* α-Hg₃S₂Cl₂: HISS+SOC calculated smallest valence-to-conduction band gap at the same k-point 3.610 eV; vs measured: optical gap = 3.2 eV
* AgCsBr₂ in R3̄m: PBEsol+D3(BJ) calculated smallest valence-to-conduction band gap at the same k-point 2.290 eV
* AlSc₃N₄ in Pm3̄m, -2.25% uniaxial strain along [001]: hybrid DFT (HSE06) calculated smallest valence-to-conduction band gap at the same k-point 1.341 eV, E_strained − E_unstrained 6.778 meV atom⁻¹, stress along the uniaxial loading direction (positive for tension) -9.200 GPa
* Zn₆S₃Se₂Te in P3m1, +0.75% biaxial strain in the (0001) plane: hybrid DFT (HSE06) calculated smallest valence-to-conduction band gap at the same k-point 1.284 eV, E_strained − E_unstrained 1.012 meV atom⁻¹, average in-plane stress (tensile positive) 0.952 GPa
* Zn₂ScSbO₆ in R3: hybrid DFT (HSE06) calculated smallest valence-to-conduction band gap at the same k-point 4.533 eV
* Al₃GaInSb₅ in Imm2: hybrid DFT (HSE06) calculated smallest valence-to-conduction band gap at the same k-point 1.281 eV
* Li₂O in P4₂/mnm, +3% biaxial strain in the (001) plane, other dimensions held: LDA (VWN) calculated smallest valence-to-conduction band gap at the same k-point 3.158 eV
* GaIn₃Sc₃N₇ in R3m: hybrid DFT (HSE06) (remark: doubtful: the step to a band edge, which was taken from another method's bands, may not hold here) calculated smallest valence-to-conduction band gap at the same k-point 2.037 eV